Calculated properties

Task: estimate the r2SCAN+rVV10 result for the ligand transfer F* + SiHCl(CH3)2 → Cl* + SiHF(CH3)2, which hands Cl to a top Al atom (originally bonded to 5 F) on surface site with coordination number 5 on α-AlF3(01-12) (1.92 nm² cell).
Answer: Cl-Al separation at the saddle point (bond formed in the reaction) 2.27 Å, Si-F separation at the saddle point (bond formed in the reaction) 1.93 Å, Si-Cl separation at the saddle point (bond broken in the reaction) 2.54 Å and lower bound on ν‡, the imaginary frequency at the saddle point 122 cm-1